Ga3O3N (R-3m) by HSE -> formation energy -1.5 eV/atom
Zn4O3S (I-42m) by r²SCAN+rVV10 -> formation energy -1.4 eV/atom
Bi(TeO3)I (P21/c) by HSE06+D3 -> formation energy -1.0 eV/atom
double perovskite Sr2LuBiO6 by r²SCAN -> formation energy -2.7 eV/atom
CaSn2O3 (Pnma) by r²SCAN -> formation energy -2.0 eV/atom
CaZn2Si2 (I4/mmm) by r²SCAN+rVV10 -> formation energy -0.3 eV/atom
Hf4N3 (R3m) by LDA -> formation energy -1.8 eV/atom
Ag2InGaSeS3 (P1) by r²SCAN -> formation energy -0.6 eV/atom
Rb2AgTaS4 (Fddd) by r²SCAN -> formation energy -1.2 eV/atom
UMnZn2 (P21/m) by r²SCAN -> formation energy -0.1 eV/atom
Cu3GeS4 (I-42m) by r²SCAN -> formation energy -0.4 eV/atom
Ti4SnC3 (P63/mmc) by r²SCAN+rVV10 -> formation energy -0.9 eV/atom
Ag2GeS3 (Cc) by r²SCAN+rVV10 -> formation energy -0.3 eV/atom; vs measured: Ag2GeS3 (Cmc21): formation enthalpy -198 kJ/mol (298 K, EMF)
MgCdGe2P4 (I-4) by r²SCAN+rVV10 -> formation energy -0.3 eV/atom
Tm3Cu4Ge4 (Immm) by r²SCAN -> formation energy -0.7 eV/atom
Sr (Pm-3m), spin-unpolarized by r²SCAN -> formation energy 0.0 eV/atom